First-principles data

r2SCAN+rVV10 run on cubic Pt(110)/cubic Rb2PtCl6(110) junction finished: shortest interatomic distance across the interface = 2.29 Å, interface dipole barrier = 0.121 eV
r2SCAN+rVV10 run on cubic SrHg(110)/orthorhombic AlGaN2(100) [wurtzite (11-20)] junction finished: shortest interatomic distance across the interface = 2.52 Å, interface dipole barrier = -1.25 eV
r2SCAN+rVV10 run on cubic MgAg(110)/trigonal MgBr2(0001) junction finished: shortest interatomic distance across the interface = 3.34 Å, interface dipole barrier = 0.683 eV
r2SCAN+rVV10 run on Pm-3n W(111) on I41/amd YVO4(100) finished: shortest interatomic distance across the interface = 1.95 Å, interface dipole barrier = -0.282 eV